* RbAg<sub>2</sub>SbTe<sub>4</sub> in I-42m, #121: r2SCAN+rVV10 net magnetization 0.0 Bohr magnetons per atom
* Mg2MnH6 in I4/mmm: r2SCAN net magnetization 0.1 Bohr magnetons per atom
* Na2LiAlF6 in Fm-3m: PBE0 net magnetization 0.0 Bohr magnetons per atom
* Ba<sub>3</sub>WO<sub>6</sub> in I4/m, #87: HSE06 net magnetization 0.0 Bohr magnetons per atom